Simulation summary

Compound  Space group  Case  Method  Theoretical density [g/cm³]  Volume change relative to the perfect crystal with the same number of lattice sites (uncertainty at least 0.5 percentage points) [%]
cubic W  #229  random substitution of tungsten by gallium, 12.0 for every 100 atomic sites of the perfect crystal  DFT-PBEsol  18.3  -0.7